First-principles data

r²SCAN on HSE06 geometries run on rutile SnO2 [P42/mnm], Pt on Sn's site, charge +1, spin 1/2, about D2h symmetry, nucleus: Sn with 6 O at 2.06 to 2.11 Å, 3.73 Å from the atom with the most spin, mean of 4 alike (remark: the isotropic part lacks core polarization) finished: isotropic ¹¹⁹Sn hyperfine coupling constant A_iso = 13.4 MHz, axial component b of the tin-119 hyperfine tensor (A∥ = A_iso + 2b) = -0.23 MHz
ωB97M-V//r²SCAN+rVV10 run on fluorinated (111) surface of cubic bixbyite In2O3, 10.1 F atoms/nm², etch step HF(g) → F (on 1 In) + H (on 1 O) (HF splitting its H-F bond, starting over In and O), 1.78 nm² slab cell (remark: not checked against measurements; a higher saddle may lie on the way; the surface has many forms, and lower ones may exist) finished: activation energy from the adsorbed state = 0.65 eV, transition-state energy relative to the separated reactants = -0.36 eV, barrier height for the reverse reaction = 0.18 eV
ωB97M-V/SMD//B3LYP-D4 run on Si–N bond cleavage in Si(NHSiH3)F2-NHSiH3 (a silicon nitride cluster model) by HF2⁻ with NH4⁺ in aqueous solution, microsolvated by 3 additional H2O, c(preassociated etchant) = 1 mol/L, associative path (remark: this method missed its lab check) finished: free energy of adduct intermediate IM3 with respect to the isolated reactants at 25 °C = -35.4 kJ mol⁻¹, ΔG for forming the fourth intermediate, an adduct, from the isolated reactants at 25 °C = -34.1 kJ mol⁻¹, G(TS4) − G(separated reactants) for Si-N cleavage at 25 °C = -22.7 kJ mol⁻¹, Gibbs free energy of the product complex relative to the separated reactants at 25 °C = -46.2 kJ mol⁻¹
r2SCAN meta-GGA run on amorphous indium-gallium oxide (1:5 In:Ga), Ga atom (bonded to 4 O; 3.05 Å from the defect) at interstitial H (charge -1; as H on metal; nearest metals Ga at 1.6 Å, Ga at 1.9 Å, Ga at 2.6 Å, Ga at 2.9 Å and Ga at 3.0 Å) (remark: not checked against measurements; a learned potential made the glass; usually not the lowest form at this charge; without the cell's charged background, about 0.2 eV higher per unit of positive charge; with the core hole its sign may differ) finished: initial-state Ga 1s binding energy relative to the average for gallium in the defect-free film = 0.30 eV, initial-state gallium 1s core-electron binding energy minus that of the same atom without the defect = -0.03 eV
one-shot HSE06 on r²SCAN+rVV10 orbitals and geometries run on free-standing (100) slab of polar orthorhombic (Pca21) ZrO2 with 6 cation layers, polar axis ∥ c, 2 O removed and 2 NH put in instead at each surface of a 26 Å² cell (remark: not checked against measurements; the bare film is only metastable) finished: energy of reaction of the bare film with NH3 to release H2O, per O replaced by NH (exothermic if negative) = 1.041 eV
ωB97M-V/SMD//B3LYP-D4 run on the aqueous cleavage of the Si-N bond of Si(NH2)(OH)2-NH2 (a cluster model of silicon nitride) by H2F3⁻, 3 further explicit waters, etchant at 1 mol/L, associative path (remark: this method missed its lab check; ωB97M-V's Si-N barriers are far below those from measured etch rates) finished: free energy of activation ΔG_act (25 °C, max. rise from reactants or any prior minimum) = 32.9 kJ mol⁻¹, log10 of the per-bond transition state theory rate in s⁻¹ at 25 °C in 1 M etchant = 7.0, log10 k_Eyring (second order, per bond, k in L mol⁻¹ s⁻¹, dilute limit, 25 °C) = 9.7
HSE06 ΔSCF on r²SCAN+rVV10 geometries run on bare Ge(100) in the p(2×2) buckled-dimer reconstruction, surface Ge atom (bonded to 3 Ge, and to Br of the adsorbate; 0.5 Å below the adsorbate-free surface's top heavy atom; one of 2 alike) beside reacted Br2 (split into 2 × Br (on Ge)), coverage 0.78 × 10¹⁴ cm⁻² (remark: its lab check passed, but had no case like this; a 3p hole stands in for the 3d one; other products may be lower) finished: Ge 3d5/2 BE (vs. E_vac of the adsorbate-free surface, one-point calibration to experiment) = 34.24 eV, Ge 3d5/2 BE shift from the substrate signal = 0.42 eV
r2SCAN meta-GGA run on intermetallic RhAl [Pm-3m], bromine trapped by the rhodium vacancy (remark: not checked against measurements; the small cell strains the interstitial, raising its energy) finished: log₁₀(N_vac/N_host) for a trapped Br fraction of 0.5 at T = 100 °C = -71.0, log₁₀(N_vac/N_host) for a trapped Br fraction of 0.5 at T = 400 °C = -39.4, log₁₀(N_vac/N_host) for a trapped Br fraction of 0.5 at T = 800 °C = -24.8
r²SCAN molecular dynamics run on initially bare Si(100), with buckled dimers (p(2×2)), after adding 10.2 Cl per nm², one impact of a neutral 50 eV Ar atom, incident along the normal, aimed at a point 0.1 Å from the middle of the widest gap between the top atoms, on a line that passes 0.29 Å from Cl 1.1 Å below the top and 0.60 Å from Si 3.0 Å below the top, slab at 0 K, depths below the host's highest atom, negative above it (remark: one trajectory, not a mean) finished: potential energy gain after 416.3 fs = 18.82 eV, potential energy gain after 500.3 fs = 18.54 eV
r2SCAN meta-GGA run on alpha-Al2O3 [R-3c], Be_Al defect, charge 0, C1 but nearly C3 symmetry, local vibrational mode: the only one (remark: may lie within the host's longitudinal optical band) finished: proportion of the vibrational mode's kinetic energy localised on the beryllium of the defect = 0.51, mode kinetic energy fraction on O at 1.59 Å from the defect's Be = 0.13, kinetic energy distribution (KED) fraction for the more strongly contributing of 2 O atoms located 1.61 Å from the defect Be = 0.04, fractional contribution to the mode's kinetic energy from the smaller contributor of 2 oxygen atoms 1.61 Å from the defect's beryllium = 0.03, vibration angle of the defect's Be atom with respect to the c-axis = 87 deg
GGA-PBEsol run on TiO2 (titanium oxide) [P42/mnm], rutile-type structure, uniaxial tension along [001], other stresses relaxed (remark: past the first instability in r2SCAN) finished: σ_true at 45% tensile strain = 49.3 GPa
r²SCAN with semicore states run on amorphous mixed oxide of indium, gallium and zinc in the atomic proportions 1:3:6, O atom (bonded to 2 In and 2 Zn at 1.97 to 2.35 Å), quenched sample no. 5, free of defects (remark: such values missed their lab check; a learned potential made the glass) finished: C_Q (e²qQ/h) of ¹⁷O = 3.70 MHz
r²SCAN+rVV10 with HSE06 band edges run on ordered GeSe0.75S0.25 [P-1], Ti_i defect, chemically ordered alloy (remark: a lower state may be missing) finished: ZPL (h⁺ capture at q = 0) = 0.83 eV, reorganization energy for hole capture by the q = 0 defect = 0.17 eV, average phonon energy for hole capture in charge state 0 = 21 meV, HR factor S, lower limit (h⁺ capture, charge state 0) = 8.1, classical NMP hole-capture barrier (initial charge state 0) = 0.67 eV, free-to-bound emission linewidth at 300 K (hole capture in charge state 0) = 0.22 eV
r²SCAN-D4//ωB97X-D3(BJ) run on the gas-phase ion-pair formation e⁻ + CrO2(NEtMe)2 → CrO2(NEtMe)⁻ + NEtMe⁺ (rearranged) + e⁻ (remark: not checked against measurements; the double hybrid and the other functionals disagree) finished: reaction threshold energy from thermochemistry at 0 K = 6.26 eV
r²SCAN+rVV10 run on tetragonal (P42/nmc) ZrO2 with Al on 12.5% of the cation sites and compensating vacancies on 3.12% of the O sites, with the dopants filling adjacent cation planes in turn, normal to the polar phase's b axis, stress-free, Zr28Al4O62 cell (remark: this method missed its lab check; the polar phase is strongly distorted) finished: ΔE vs. Pca2_1 = -31.6 meV per formula unit
LAK on r²SCAN geometries run on amorphous indium-zinc oxide (1:5 In:Zn), O atom (bonded to 4 Zn; 3.76 Å from the defect) at interstitial H (charge +1; as a hydroxyl; nearest metals Zn at 2.2 Å, Zn at 2.4 Å, Zn at 2.4 Å, Zn at 2.7 Å and In at 2.7 Å) (remark: such values missed their lab check; a learned potential made the glass; includes a lasting rearrangement of the glass) finished: C_Q (e²qQ/h) of ¹⁷O = 1.82 MHz